We ran r²SCAN on ZrTi2CuN (P4/mmm) and found that its bulk modulus is 168 GPa.

When Ni8Au (I4/mmm) is calculated with r²SCAN, the bulk modulus is 206 GPa.